First-principles data

With HSE06 on r2SCAN geometries, we obtain for α-Ga2O3:W (R-3c) with W_Ga on 3.12% of Ga sites, 1.3×10²¹ cm⁻³ (periodic neutral doping, host r2SCAN lattice, site symmetry 3, without spin-orbit coupling) (remark: not checked against measurements) a band centre of the minority-spin W d states in the conduction band above the VBM of 7.51 eV, a minority-spin W d conduction-band level bottom above the VBM of 7.41 eV, a highest energy of the minority-spin W d-like states in the conduction band above the top of the valence band of 7.62 eV, an occupancy f of the W-d level in the CB (minority spin) of 0.0 % and a minority-spin W d conduction-band level weight on W of 65 %.